compound  symmetry  method  net magnetic moment [μB per atom]
PtTe5  P2/m, #10  r2SCAN+rVV10  0.0